We ran r2SCAN+rVV10 on the reaction O-Ni(acac)* + H2S → O-Ni(SH)* + Hacac (co-reactant's ligand exchange; following O-H* + Ni(acac)2 → O-Ni(acac)* + Hacac; the grafted Ni is bonded to one O and one OH of the surface) on silanol-terminated SiO₂(101) in the α-cristobalite structure, α_OH = 4.9 OH/nm² (single silanols only) (in-plane supercell area 1.63 nm²) and found that its length of the new Ni-S bond in the product is 2.14 Å and its length of the new H-O bond in the product is 0.96 Å.